r²SCAN+rVV10 predicts that P42/mnm IrO2(101) on Cmcm BaPdS2(010) (remark: this method failed a lab check: work of separation) has a work of separation of 0.904 J/m².